At the r²SCAN level, SrAgO2 in C2/m shows a one-dimensional r.m.s. amplitude of vibration of silver atoms at 298 K of 0.099 Å, a one-dimensional r.m.s. amplitude of vibration of strontium atoms at 298 K of 0.090 Å and a one-dimensional r.m.s. amplitude of vibration of oxygen atoms at 298 K of 0.099 Å.

At the HSE06 with spin–orbit coupling level, InAsSe in Pnma shows an intrinsic carrier concentration ni at T = 600 K of 3.5e+14 per cm³ and an intrinsic carrier concentration ni at T = 900 K of 3.7e+16 per cm³.

According to r²SCAN, tetragonal Sc4SbTe3 in I4/mmm has a median phonon energy weighted by contribution to the resistivity at 77 K of 13 meV.

According to r2SCAN+U, monoclinic strontium manganese tin oxide Sr2Mn2SnO8 in C2/m has a vibrational free energy at 50 K of 67 meV atom⁻¹, a vibrational free energy at 100 K of 66 meV atom⁻¹, a vibrational free energy at 200 K of 58 meV atom⁻¹, a vibrational free energy at 298 K of 43 meV atom⁻¹, a vibrational free energy at 600 K of -40 meV atom⁻¹ and a vibrational free energy at 1000 K of -206 meV atom⁻¹.